Simulation summary

surface obtained from bare a-Al2O3 by exchanging 2.7 O per nm² for 2 Br apiece, 1.11 nm² cell
functional: r²SCAN+rVV10
remark: a rebuilt layer, which a real surface needn't reach; from a provisional projection; one patch of a glass that a learned potential made
bond-averaged Br-Al ICOHP for added Br atoms with Al coordination number 1: -6.83 eV
⟨ICOBI⟩(Br–Al), added Br, CN_Al = 1: 0.89